Q: What does r²SCAN give for an O atom (bonded to 1 In, 2 Ga and 1 Zn; 3.44 Å from the defect) at an O vacancy (charge 0; the missing O was bonded to 2 In and 1 Zn; nearest metals In at 1.6 Å, In at 1.7 Å, Zn at 2.2 Å, Ga at 3.2 Å and Zn at 3.3 Å) in underdense amorphous InGaZnO4 of density 5.24 g/cm³ (remark: such values missed their lab check; a learned potential made the glass)?
A: The quadrupole coupling C_Q of ¹⁷O is 4.00 MHz and the field-gradient asymmetry η is 0.47.

Task: estimate the LAK on r²SCAN geometries result for an O atom (bonded to 1 Ga and 2 Zn; to 1 In, 1 Ga and 1 Zn without the defect; 2.84 Å from the defect) at interstitial H (charge +1; as a hydroxyl; nearest metals Ga at 2.3 Å, Zn at 2.7 Å, In at 2.7 Å, Ga at 2.9 Å and In at 2.9 Å) in a-InGaZnO (In:Ga:Zn = 1:3:2) (remark: such values missed their lab check; a learned potential made the glass).
Answer: quadrupole coupling C_Q of ¹⁷O 4.18 MHz

Q: What does r²SCAN give for an O atom (bonded to 3 In and 1 Zn at 1.98 to 2.23 Å) in a-InGaZnO (In:Ga:Zn = 3:1:2) (non-defective cell, melt-quench realization 2) (remark: such values missed their lab check; a learned potential made the glass)?
A: The quadrupole coupling C_Q of ¹⁷O is 1.33 MHz and the field-gradient asymmetry η is 0.78.

Q: What does LAK on r²SCAN geometries give for an O atom (bonded to 4 Zn; to 3 Zn without the defect; 3.45 Å from the defect) at an O vacancy (charge 0; the missing O was bonded to 2 In and 2 Zn; nearest metals In at 2.0 Å, In at 2.2 Å, Zn at 2.6 Å, Zn at 3.1 Å and In at 3.7 Å) in a-InGaZnO (In:Ga:Zn = 2:1:2) (remark: such values missed their lab check; a learned potential made the glass; it may ionize in a larger cell)?
A: The quadrupole coupling C_Q of ¹⁷O is 3.76 MHz.

Task: estimate the r²SCAN result for an O atom (neighbours Zn at 1.90 Å (which has 4 O), In at 2.13 Å (5 O), In at 2.15 Å (6 O); 2.57 Å from the defect) at interstitial H (charge -1; as H on metal; nearest metals Zn at 1.6 Å, In at 2.1 Å, In at 2.9 Å, In at 3.0 Å and In at 3.1 Å) in amorphous In-Ga-Zn oxide (In:Ga:Zn = 4:2:3) (remark: such values missed their lab check; a learned potential made the glass; usually not the lowest form at this charge).
Answer: quadrupole coupling C_Q of ¹⁷O 4.56 MHz and field-gradient asymmetry η 0.67

Task: estimate the HSE06 on r²SCAN geometries result for an O atom (bonded to 1 In, 1 Ga and 1 Zn; 3.50 Å from the defect) at interstitial H (charge +1; as a hydroxyl; nearest metals In at 2.3 Å, In at 2.6 Å, In at 2.7 Å, In at 2.7 Å and Ga at 3.0 Å) in a-InGaZnO (In:Ga:Zn = 2:2:1) (remark: such values missed their lab check; a learned potential made the glass; includes a lasting rearrangement of the glass).
Answer: quadrupole coupling C_Q of ¹⁷O 6.10 MHz

Q: What does HSE06 on r²SCAN geometries give for an O atom (bonded to 1 In, 1 Ga and 1 Zn; 3.50 Å from the defect) at an O vacancy (charge +2; the missing O was bonded to 2 In and 2 Zn; nearest metals Zn at 2.1 Å, In at 2.1 Å, In at 2.5 Å, Zn at 2.7 Å and Zn at 3.3 Å) in a-InGaZnO (In:Ga:Zn = 1:1:2) (remark: such values missed their lab check; a learned potential made the glass)?
A: The quadrupole coupling C_Q of ¹⁷O is 5.13 MHz.

Q: What does HSE06 on r²SCAN geometries give for an O atom (bonded to 3 In and 1 Ga; 2.47 Å from the defect) at interstitial H (charge -1; as a hydroxyl; nearest metals Zn at 2.4 Å, Zn at 2.5 Å, In at 2.6 Å, In at 2.8 Å and In at 3.0 Å) in amorphous In-Ga-Zn oxide (In:Ga:Zn = 2:1:1) (remark: such values missed their lab check; a learned potential made the glass; metals trap two of the electrons, and in HSE06 such forms are almost never as stable as charge +1)?
A: The quadrupole coupling C_Q of ¹⁷O is 3.46 MHz.

Q: What does LAK on r²SCAN geometries give for an O atom (bonded to 2 Ga and 2 Zn; 3.59 Å from the defect) at interstitial H (charge +1; as a hydroxyl; nearest metals Zn at 2.6 Å, Zn at 2.7 Å, Zn at 2.8 Å, Zn at 3.0 Å and Zn at 3.0 Å) in amorphous Ga-Zn-O with Ga:Zn = 1:5 (remark: such values missed their lab check; a learned potential made the glass; includes a lasting rearrangement of the glass)?
A: The quadrupole coupling C_Q of ¹⁷O is -1.12 MHz.

Q: What does r²SCAN with semicore states give for an O atom (bonded to 2 Ga and 1 Zn at 1.82 to 2.05 Å) in a-InGaZnO (In:Ga:Zn = 1:2:1) (non-defective cell, melt-quench realization 3) (remark: such values missed their lab check; a learned potential made the glass)?
A: The quadrupole coupling C_Q of ¹⁷O is 4.85 MHz.

Task: estimate the HSE06 on r²SCAN geometries result for an O atom (bonded to 3 Ga; 3.90 Å from the defect) at an O vacancy holding one H (charge +1; as H on metal; the missing O was bonded to 3 Ga; nearest metals Ga at 1.8 Å, Ga at 2.0 Å, Ga at 2.3 Å, Ga at 3.1 Å and Ga at 3.2 Å) in amorphous form of Ga2O3 (remark: such values missed their lab check; a learned potential made the glass).
Answer: quadrupole coupling C_Q of ¹⁷O 4.64 MHz